Task: estimate the r2SCAN+rVV10 with HSE06 band edges result for the point defect P<sub>As</sub> in Sr<sub>3</sub>Ba<sub>2</sub>As<sub>4</sub> (P2<sub>1</sub>/c, No. 14) (lattice site 4e (0.4, 0.53, 0.68), growth environment where the defect forms most readily) (remark: further charges may be stable).
Answer: formation energy with Fermi level in mid gap 0.05 eV

Q: What does r2SCAN+rVV10 with HSE06 band edges give for the point defect F<sub>Se</sub> in ordered BaSe<sub>0.25</sub>S<sub>0.75</sub> (Cmmm, No. 65) (under the most favorable growth conditions for the defect) (remark: further charges may be stable)?
A: The formation energy with Fermi level in mid gap is -0.77 eV.

Task: estimate the r2SCAN with HSE06 band edges result for the point defect C<sub>P</sub> in CdBeSi<sub>2</sub>P<sub>4</sub> (I-4, No. 82) (under the most favorable growth conditions for the defect).
Answer: formation energy with Fermi level in mid gap 1.76 eV

Q: What does r2SCAN with HSE06 band edges give for the point defect H<sub>i</sub> in ordered Hf<sub>0.5</sub>Ti<sub>0.5</sub>O<sub>2</sub> (I4<sub>1</sub>/a, No. 88) (under the most favorable growth conditions for the defect)?
A: The formation energy with Fermi level in mid gap is 0.57 eV.

Task: estimate the r2SCAN+rVV10 with HSE06 band edges result for the point defect Pb<sub>Tl</sub> in LaTlGeSe<sub>4</sub> (Pbca, No. 61) (under the most favorable growth conditions for the defect) (remark: further charges may be stable).
Answer: formation energy with Fermi level in mid gap 0.55 eV

Q: What does r2SCAN with HSE06 band edges give for the point defect Y<sub>Sr</sub> in CaFe2O4-type Y<sub>2</sub>SrO<sub>4</sub> (under the most favorable growth conditions for the defect) (remark: further charges may be stable)?
A: The formation energy with Fermi level in mid gap is -0.71 eV.

Q: What does r2SCAN with HSE06 band edges give for O vacancy in Ca2Al2Sn2O9 (Pbcn) (site 8d at 0.01 0.23 0.93, in the growth that favours it most) (remark: further charges may be stable)?
A: The formation energy with Fermi level in mid gap is 0.70 eV.

Q: What does r2SCAN with HSE06 band edges give for the point defect Se<sub>Zn</sub> in BeZn<sub>3</sub>Se<sub>4</sub> (P-43m, No. 215) (under the most favorable growth conditions for the defect) (remark: further charges may be stable)?
A: The formation energy with Fermi level in mid gap is 1.88 eV.

Q: What does r2SCAN with HSE06 band edges give for the point defect Er<sub>Sc</sub> in Sc<sub>2</sub>SeS<sub>2</sub> (Immm, No. 71) (under the most favorable growth conditions for the defect)?
A: The formation energy with Fermi level in mid gap is 0.14 eV.

Task: estimate the r2SCAN with HSE06 band edges result for the point defect H<sub>i</sub> in stannite HgCu<sub>2</sub>GeS<sub>4</sub> (I-42m, No. 121) (under the most favorable growth conditions for the defect).
Answer: formation energy with Fermi level in mid gap 1.35 eV

Q: What does r2SCAN with HSE06 band edges give for the point defect S<sub>i</sub> in BeHgS<sub>2</sub> (Pna2<sub>1</sub>, No. 33) (under the most favorable growth conditions for the defect)?
A: The formation energy with Fermi level in mid gap is 2.10 eV.

Task: estimate the r2SCAN+rVV10 with HSE06 band edges result for phosphorus substituting for nitrogen in monoclinic C4H5AgN2 (P2_1/c) (Wyckoff position 4e at (0.34, 0.75, 0.36), chemical potentials fixed by the host's decomposition products) (remark: further charges may be stable).
Answer: formation energy with Fermi level in mid gap 2.33 eV